Computed values

r2SCAN+rVV10 run on YZn(100) [Pm-3m] on Ir4Si5(001) [P2_1/m] finished: work per unit area to separate the interface into two free surfaces = 3.31 J/m2, minimum distance across the interface d_min = 2.72 Å, work function difference (film minus the substrate) = -1.21 eV
r2SCAN run on substitutional Si on the Ga site at the Pt(001)/GaN(0001) interface, 1.42×10¹⁴ per cm² (remark: a nearly equal site gives another shift; a lone dopant may differ; an idealized interface; this method failed its lab check on Si and Ge) finished: ΔΦ_Bn (doped − undoped) = -0.73 eV
r2SCAN+rVV10 run on NiSi(111) [Pnma] on SnSe(100) [Pnma] (remark: this method failed a lab check: work of separation) finished: work per unit area to separate the interface into two free surfaces = 1.40 J/m2
r2SCAN run on YRh5/GaN(0001) interface finished: interfacial energy σ = 0.83 J/m2
r2SCAN+rVV10 run on CaCl2(010) [Pnnm] on HfZrO4(110) [P-1] [baddeleyite (110)] finished: work per unit area to separate the interface into two free surfaces = 0.94 J/m2, minimum distance across the interface d_min = 2.27 Å, interface dipole = 0.61 eV
r2SCAN+rVV10 run on MnO(100) [Fm-3m] on ZnSnSb2(100) [I-42d] finished: work per unit area to separate the interface into two free surfaces = 0.35 J/m2, minimum distance across the interface d_min = 2.94 Å, interface dipole = -0.47 eV
r2SCAN run on PdSi/ZnO(10-10) interface finished: interfacial energy σ = -0.24 J/m2
a dielectric-dependent hybrid + spin-orbit coupling run on interface of β-Ga2O3 with β-Al1.25In0.25Ga0.5O3 on a (001) β-Al1.25In0.25Ga0.5O3 substrate (remark: this method failed a lab check: barrier for holes) finished: valence band offset (first layer relative to the second layer) = 0.197 eV
r2SCAN+rVV10 run on HfSiS(001) [P4/nmm] on ThS2(001) [Pnma] finished: minimum distance across the interface d_min = 2.91 Å, interface dipole = 0.02 eV
r2SCAN+rVV10 run on HoMg(100) [Pm-3m] on MoS2(0001) [P6_3/mmc] finished: minimum distance across the interface d_min = 2.62 Å, interface dipole = -1.78 eV
r2SCAN with hybrid band edges run on Sm0.8Nb0.2O1.7/GaN (remark: a learned potential made the glass; this method failed a lab check: barrier for electrons; 4f levels left out) finished: conduction band offset (CBO, the insulator relative to the semiconductor) = 1.048 eV
r2SCAN+rVV10 run on PrHg(110) [Pm-3m] on Ba3W2O9(11-23) [R-3c] finished: minimum distance across the interface d_min = 2.32 Å, interface dipole = 0.44 eV
r2SCAN run on Pd/GaP(001) interface finished: interfacial energy σ = -1.49 J/m2
r2SCAN run on amorphous SiO2/largely crystalline HfO2 with a mixed oxide layer of 75% B and 25% Sm (remark: a learned potential made the glass) finished: change in threshold voltage = -0.208 V, change in thickness on adding the layer = 2.359 Å, per-cation energy referenced to the corresponding crystalline oxide = -0.002 eV
dielectric-dependent PBE0 run on amorphous Sc0.6Zr0.4O1.7 on Si (remark: a learned potential made the glass; this method failed its lab check) finished: computed insulator band gap = 5.636 eV
r2SCAN+rVV10 run on Sr(111)/WSi2(001) interface finished: interfacial distance = 2.17 Å